diamond cubic Si, Al_Si-Te_Si complex / hybrid DFT (HSE06) / association energy (Fermi energy at the valence band edge, positive if bound) 1.32 eV / association energy (Fermi energy at mid-gap, positive if bound) 1.32 eV / association energy (Fermi energy at the conduction band edge, positive if bound) 0.86 eV / association energy (neutral defects, positive if bound) 2.01 eV
B20 CoSi, dilute Sr impurity / DFT (r2SCAN) (remark: it replaces Si) / enthalpy of dissolution per solute atom at saturation 6.23 eV / relaxation volume ΔV_rel 18.6 Å³ per solute atom
La5Si3O13(10-11) surface [P63/m], a half-occupied layer of O termination above La, O, a half-occupied layer of O and LaSiO / DFT (r2SCAN) / surface formation energy 0.81 J/m²
indium selenide In6Se7 [P21/m], (100) face, InSe termination above Se / r2SCAN+rVV10 / surface formation energy 0.50 J/m²
silver mercury gallium sulfide AgHg2GaS4 [I-42m], (101) face, a half-occupied layer of Ag termination above S, from the bulk band edges / DFT (r2SCAN) / E_vac − E_CBM 5.39 eV
titanium vanadium nitride Ti3VN4 [Pm-3m], (210) face, Ti2N2 termination above TiVN2 and, on the other side, TiVN2 termination above Ti2N2 / DFT (r2SCAN) / avg. surface energy γs 2.30 J/m² / directionally averaged mean tensile surface stress f 2.2 N/m
Bi0.75Sb1.25S3 [Pnma], random mixed crystal / r2SCAN+rVV10 / E_mix 0.5 meV per atom / interaction parameter Ω 0.005 eV per shared site / crystallographic density Dx 5.40 g/cc / excess volume relative to Vegard's law 0.2 %
scheelite-type AgTcO4(213) surface, O termination above O, AgO2 and Tc, from the bulk band edges / hybrid DFT (HSE06) / ionization energy 8.12 eV
delafossite AgInO2 [R-3m], Ni on In's site / r2SCAN with HSE06 band edges / (+/0) donor level above the valence band 0.74 eV / (+/0) donor level below the conduction band 0.88 eV / (0/-) acceptor level above the valence band 1.21 eV / (0/-) acceptor level below the conduction band 0.41 eV
copper indium gallium sulfide Cu2InGaS4 [I-4], Sn_In defect / r2SCAN with HSE06 band edges / 300 K emission peak width (FWHM) for capture of a VBM hole by the 0 charge state 0.37 eV
BaCa(BO3)F(010) surface [Cm], O termination above CaF, from the bulk band edges / DFT (r2SCAN) / E_vac − E_CBM 1.28 eV
barium titanium fluoride BaTiF6 [R-3m], Ga_Ti defect / r2SCAN with HSE06 band edges (remark: further charges may be stable) / number of singly occupied orbitals in the 0 charge state 1 / number of singly occupied orbitals in the -1 charge state 0.00
YCrO4F(110) surface [C2/m], a half-occupied layer of O termination above a half-occupied layer of O and Cr / DFT (r2SCAN) / outward displacement of the outermost O atoms relative to the slab centre 0.08 angstrom
Cs(NH3)NH2 [Pnma], O_N defect, 4c site (0.49, 0.25, 0.74) / hybrid DFT (HSE06) / (+/-) transition level above the valence band 3.32 eV / (+/-) transition level below the conduction band 0.61 eV
h-BN [P63/mmc], B on N's site next to B on N's site / PBE0 (remark: B_N(+1) may not be converged) / association energy (B_N^× + B_N^• → (B_N–B_N)^•, positive if bound) 3.36 eV
copper gold selenide CuAuSe4 [P21/m], F_Se defect, crystallographic site 2e at (0.65, 0.25, 0.07), synthesis conditions most favoring the defect / r2SCAN with HSE06 band edges / energy of formation for net charge +1 with the electron chemical potential at the VBM 1.18 eV / energy of formation for net charge 0 with the electron chemical potential at the VBM 1.65 eV / energy of formation for net charge -1 with the electron chemical potential at the VBM 2.33 eV
Ba2MgUO6 [Fm-3m], (111) surface, ending in half a plane of Mg over BaO3 / DFT (r2SCAN) / outward displacement of the outermost Mg atoms relative to the slab centre -0.52 angstrom
ilmenite-type LiNbO3, O_i defect, at the defect's most favorable μ limit / r2SCAN with HSE06 band edges / energy of formation for net charge +4 with the electron chemical potential at the VBM -2.27 eV / energy of formation for net charge +3 with the electron chemical potential at the VBM -1.59 eV / energy of formation for net charge +2 with the electron chemical potential at the VBM -0.58 eV / energy of formation for net charge +1 with the electron chemical potential at the VBM 0.68 eV / energy of formation for net charge 0 with the electron chemical potential at the VBM 2.24 eV / energy of formation for net charge -1 with the electron chemical potential at the VBM 5.86 eV
lanthanum indium oxide La3InO3 [C2/m], (100) face, O termination above O and La / DFT (r2SCAN) / surface formation energy 0.77 J/m²
Sr2CoScAsO3(001) surface [P4/nmm], O termination above Sr / DFT (r2SCAN) / local magnetic moment of the topmost Co atoms 0.65 μ_B
lanthanum iodide LaI3 [Cmcm], (010) face, I termination above 2 I / r2SCAN+rVV10 / work of cleavage 15.3 meV/Å^2 / directionally averaged tensile surface stress 0.0 N/m
strontium tantalum oxide Sr3Ta2O8 [C2/c], (001) face, a half-occupied layer of Sr termination above O, O, Ta, O, O, Sr, O, O, Ta, O, O, 2 Sr and O / DFT (r2SCAN) / outward displacement of the outermost Sr atoms relative to the slab centre -0.45 angstrom
lead tin telluride PbSnTe2 [R3m], (10-14) face, Sn termination above Te, from the bulk band edges / r2SCAN+rVV10 / ionization energy 4.16 eV
Sr3CoPtO6 [C2/c], neutral Co vacancy, Co-rich / r2SCAN+U / net moment change -5 μ_B
InAl2As3 [Cc], Sn on In's site / hybrid DFT (HSE06) / (+/0) donor level above the valence band 1.84 eV / (+/0) donor level below the conduction band 0.20 eV / (0/-) acceptor level above the valence band 2.01 eV / (0/-) acceptor level below the conduction band 0.03 eV
LaCuOTe(102) surface [P4/nmm], CuO termination above Te, from the bulk band edges / hybrid DFT (HSE06) / ionization energy 4.31 eV
titanium germanide Ti5Ge4 [Pnma], (100) face, 2 Ti termination above Ge / DFT (r2SCAN) / surface formation energy 1.94 J/m²
silver gold indium oxide AgAuIn2O4 [P-6m2], V_Au defect, reservoirs: phases into which the host would decompose / r2SCAN with HSE06 band edges / E_form (EF at midgap) 0.92 eV
gadolinium tungsten oxide Gd2WO6 [P212121], (001) face, O termination above O, O and W / DFT (r2SCAN) / energy of occupied surface states above the valence band maximum 0.55 eV / directionally averaged tensile surface stress 0.3 N/m
monoclinic ZrO2, Ca_Zr-Ga_Zr complex / DFT (r2SCAN) (remark: the host may rearrange around Ca_Zr–Ga_Zr(-1)) / (-/3-) transition level above the valence band 1.03 eV
monoclinic HfO2 [P21/c], Sr on Hf's site next to Y on Hf's site / PBE0 (remark: the host may rearrange around Sr_Hf–Y_Hf(-1)) / (-/3-) transition level above the valence band 2.00 eV
KNaLaNbO5 [P4/nmm], O vacancy, site 8j at 0.02 0.02 0.68 / r2SCAN with HSE06 band edges (remark: further charges may be stable) / (2+/+) double donor level above the valence band 3.46 eV / (2+/+) double donor level below the conduction band 1.61 eV / (+/0) donor level above the valence band 3.91 eV / (+/0) donor level below the conduction band 1.16 eV